Simulation summary

At the DFT-PBEsol level, Cu2Sn [P-3m1, trigonal] shows a density of electronic states g(E) within roughly 0.2 eV on either side of the Fermi level of 0.327 states/eV per atom.